monoclinic RuCoNi$_{2}$Ge$_{4}$ (Pm), +1.5% biaxial strain in the (001) plane; DFT-PBEsol; volume 13.7 Å³/atom
TaNb3C4 (C2/m); DFT-r2SCAN; volume 11.2 Å³/atom
trigonal MnFeTe$_{2}$ (P-3m1), -0.5% uniaxial strain along [0001]; DFT-PBE; volume 19.7 Å³/atom
orthorhombic AuSi$_{4}$ (Ccce); PET-MAD-S 1.6 (machine-learned potential); volume 16.1 Å³/atom
trigonal InGa$_{3}$TeSe$_{3}$ (P3m1); MACE-MPA-0+D3(BJ) (machine-learned potential); volume 26.9 Å³/atom
Nb2WMoSe8 (Pmm2), -0.5% biaxial strain in the (010) plane; GFN1-xTB (tight binding); volume 18.4 Å³/atom
HfTiN2 (P4/mmm), at 7.5 GPa; PET-OMAD-S (machine-learned potential); volume 10.2 Å³/atom
rhombohedral Zn$_{3}$InAlO$_{6}$ (R3m), -0.5% biaxial strain in the (0001) plane; DFT (LDA); volume 11.1 Å³/atom